DFT results

* Zn2BiSbO6 [R-3], neutral Zn vacancy, 40-atom cell: r²SCAN mean outward shift of the defect site's first shell of neighbours 0.176 Å, largest shift of a host atom 0.343 Å
* Sc-W-Cr compound ScWCr<sub>4</sub> [F-43m, #216], neutral missing Cr atom, cell size N<sub>atoms</sub> = 24: r²SCAN mean outward shift of the defect site's first shell of neighbours -0.073 Å, largest shift of a host atom 0.097 Å